NiRu3P2 [Pmc21] by r²SCAN => plasma frequency 2.47 eV, rms Fermi velocity 1.95 ×10⁵ m/s, resistivity times mean free path 16.9 ×10⁻¹⁶ Ω m², lowest plasma frequency 2.15 eV, highest plasma frequency 2.86 eV, resistivity times mean free path along best axis 13.0 ×10⁻¹⁶ Ω m²
Ag2Po [P21/c] by r²SCAN => plasma frequency 0.89 eV, rms Fermi velocity 3.33 ×10⁵ m/s, resistivity times mean free path 238 ×10⁻¹⁶ Ω m², lowest plasma frequency 0.79 eV, highest plasma frequency 0.96 eV, resistivity times mean free path along best axis 217 ×10⁻¹⁶ Ω m²
Rh4PdIn5 [P4/mmm] by r²SCAN => plasma frequency 4.67 eV, rms Fermi velocity 6.27 ×10⁵ m/s, resistivity times mean free path 15.9 ×10⁻¹⁶ Ω m², lowest plasma frequency 4.51 eV, highest plasma frequency 4.97 eV, resistivity times mean free path along best axis 14.7 ×10⁻¹⁶ Ω m²
Rh2Pt6Sn [P4_2/mnm] by r²SCAN => plasma frequency 4.92 eV, rms Fermi velocity 3.85 ×10⁵ m/s, resistivity times mean free path 8.53 ×10⁻¹⁶ Ω m², lowest plasma frequency 4.68 eV, highest plasma frequency 5.04 eV, resistivity times mean free path along best axis 8.06 ×10⁻¹⁶ Ω m²
Cu6Zn3Si [P2_1/m] by r²SCAN => plasma frequency 6.11 eV, rms Fermi velocity 8.17 ×10⁵ m/s, resistivity times mean free path 11.5 ×10⁻¹⁶ Ω m², lowest plasma frequency 5.10 eV, highest plasma frequency 7.09 eV, resistivity times mean free path along best axis 8.64 ×10⁻¹⁶ Ω m²
SrAg10Ga2 [Fmmm] by r²SCAN => plasma frequency 5.29 eV, rms Fermi velocity 8.52 ×10⁵ m/s, resistivity times mean free path 15.7 ×10⁻¹⁶ Ω m², lowest plasma frequency 4.82 eV, highest plasma frequency 5.55 eV, resistivity times mean free path along best axis 14.2 ×10⁻¹⁶ Ω m²
NaBa2Ag2 [P4/mbm] by r²SCAN => plasma frequency 2.69 eV, rms Fermi velocity 3.91 ×10⁵ m/s, resistivity times mean free path 29.3 ×10⁻¹⁶ Ω m², lowest plasma frequency 2.65 eV, highest plasma frequency 2.75 eV, resistivity times mean free path along best axis 29.3 ×10⁻¹⁶ Ω m²
CoNi14Pd [Amm2] by r²SCAN => plasma frequency 5.80 eV, rms Fermi velocity 3.50 ×10⁵ m/s, resistivity times mean free path 7.60 ×10⁻¹⁶ Ω m², lowest plasma frequency 5.46 eV, highest plasma frequency 6.01 eV, resistivity times mean free path along best axis 6.98 ×10⁻¹⁶ Ω m²
Mn5Se8 [P-3m1] by r²SCAN => plasma frequency 2.18 eV, rms Fermi velocity 3.51 ×10⁵ m/s, resistivity times mean free path 39.6 ×10⁻¹⁶ Ω m², lowest plasma frequency 2.06 eV, highest plasma frequency 2.23 eV, resistivity times mean free path along best axis 39.1 ×10⁻¹⁶ Ω m²
YPd5Ga2 [Immm] by r²SCAN => plasma frequency 4.47 eV, rms Fermi velocity 5.49 ×10⁵ m/s, resistivity times mean free path 14.7 ×10⁻¹⁶ Ω m², lowest plasma frequency 3.58 eV, highest plasma frequency 5.75 eV, resistivity times mean free path along best axis 9.24 ×10⁻¹⁶ Ω m²
Sr2Rh3Ir [R-3m] by r²SCAN => plasma frequency 4.20 eV, rms Fermi velocity 4.10 ×10⁵ m/s, resistivity times mean free path 13.2 ×10⁻¹⁶ Ω m², lowest plasma frequency 4.04 eV, highest plasma frequency 4.52 eV, resistivity times mean free path along best axis 11.6 ×10⁻¹⁶ Ω m²
Ba2Ag3ZnSn4 [P-4m2] by r²SCAN => plasma frequency 4.50 eV, rms Fermi velocity 7.16 ×10⁵ m/s, resistivity times mean free path 18.2 ×10⁻¹⁶ Ω m², lowest plasma frequency 2.99 eV, highest plasma frequency 5.09 eV, resistivity times mean free path along best axis 14.4 ×10⁻¹⁶ Ω m²
Ga6Sn [P4/nbm] by r²SCAN => plasma frequency 6.18 eV, rms Fermi velocity 9.02 ×10⁵ m/s, resistivity times mean free path 12.4 ×10⁻¹⁶ Ω m², lowest plasma frequency 6.08 eV, highest plasma frequency 6.23 eV, resistivity times mean free path along best axis 12.3 ×10⁻¹⁶ Ω m²
ordered Hf0.75Ti0.25V2 [Cm] by r²SCAN => plasma frequency 1.67 eV, rms Fermi velocity 1.09 ×10⁵ m/s, resistivity times mean free path 21.2 ×10⁻¹⁶ Ω m², lowest plasma frequency 1.50 eV, highest plasma frequency 1.76 eV, resistivity times mean free path along best axis 19.3 ×10⁻¹⁶ Ω m²
Sr2Pd6CuSi [C2/m] by r²SCAN => plasma frequency 3.69 eV, rms Fermi velocity 5.72 ×10⁵ m/s, resistivity times mean free path 21.3 ×10⁻¹⁶ Ω m², lowest plasma frequency 3.40 eV, highest plasma frequency 3.94 eV, resistivity times mean free path along best axis 18.6 ×10⁻¹⁶ Ω m²
ScCuAl5 [P4/mmm] by r²SCAN => plasma frequency 5.21 eV, rms Fermi velocity 7.66 ×10⁵ m/s, resistivity times mean free path 15.4 ×10⁻¹⁶ Ω m², lowest plasma frequency 4.06 eV, highest plasma frequency 5.70 eV, resistivity times mean free path along best axis 13.5 ×10⁻¹⁶ Ω m²
CaAg6Al4 [P-6m2] by r²SCAN => plasma frequency 5.65 eV, rms Fermi velocity 8.21 ×10⁵ m/s, resistivity times mean free path 13.6 ×10⁻¹⁶ Ω m², lowest plasma frequency 5.18 eV, highest plasma frequency 6.49 eV, resistivity times mean free path along best axis 10.8 ×10⁻¹⁶ Ω m²
PdPtCu4 [F-43m] by r²SCAN => plasma frequency 6.26 eV, rms Fermi velocity 7.84 ×10⁵ m/s, resistivity times mean free path 10.1 ×10⁻¹⁶ Ω m²
Mg2NiPt [Cmmm] by r²SCAN => plasma frequency 6.30 eV, rms Fermi velocity 9.70 ×10⁵ m/s, resistivity times mean free path 12.4 ×10⁻¹⁶ Ω m², lowest plasma frequency 5.69 eV, highest plasma frequency 7.33 eV, resistivity times mean free path along best axis 8.63 ×10⁻¹⁶ Ω m²
In3Te [P4/mmm] by r²SCAN+rVV10 => plasma frequency 5.40 eV, rms Fermi velocity 10.1 ×10⁵ m/s, resistivity times mean free path 18.8 ×10⁻¹⁶ Ω m², lowest plasma frequency 3.44 eV, highest plasma frequency 6.15 eV, resistivity times mean free path along best axis 14.9 ×10⁻¹⁶ Ω m²
YPd2Ge2 [P4/nmm] by r²SCAN => plasma frequency 5.05 eV, rms Fermi velocity 5.92 ×10⁵ m/s, resistivity times mean free path 12.1 ×10⁻¹⁶ Ω m², lowest plasma frequency 3.93 eV, highest plasma frequency 5.52 eV, resistivity times mean free path along best axis 10.2 ×10⁻¹⁶ Ω m²
Fe2Pd8Sn [C2/m] by r²SCAN => plasma frequency 4.05 eV, rms Fermi velocity 4.33 ×10⁵ m/s, resistivity times mean free path 15.9 ×10⁻¹⁶ Ω m², lowest plasma frequency 3.85 eV, highest plasma frequency 4.42 eV, resistivity times mean free path along best axis 15.2 ×10⁻¹⁶ Ω m²
Ca2Rh2Ga3 [C2/m] by r²SCAN => plasma frequency 3.63 eV, rms Fermi velocity 5.31 ×10⁵ m/s, resistivity times mean free path 21.2 ×10⁻¹⁶ Ω m², lowest plasma frequency 2.88 eV, highest plasma frequency 4.39 eV, resistivity times mean free path along best axis 15.5 ×10⁻¹⁶ Ω m²
ordered Ba0.5Ca2.5Mg2 [P4/mmm] by r²SCAN => plasma frequency 3.83 eV, rms Fermi velocity 4.97 ×10⁵ m/s, resistivity times mean free path 18.6 ×10⁻¹⁶ Ω m², lowest plasma frequency 2.65 eV, highest plasma frequency 4.30 eV, resistivity times mean free path along best axis 15.4 ×10⁻¹⁶ Ω m²